Formula, Symmetry, System, Functional, Remark, ¹⁷⁷Hf A-tensor eigenvalue of smallest magnitude [MHz], ¹⁷⁷Hf A-tensor eigenvalue of intermediate magnitude [MHz], ¹⁷⁷Hf A-tensor eigenvalue of largest magnitude [MHz]
monoclinic HfO2, P21/c, "Ir on Hf's site, charge -2, spin 1/2, about C1 symmetry, nucleus: Hf with 7 O at 2.05 to 2.27 Å and 1 Ir at 2.85 Å, 2.85 Å from the atom with the most spin", HSE, hardly checked against measurements for such a metal; this charge is never the stable one; the isotropic part lacks core polarization, -4.54, -5.28, -6.17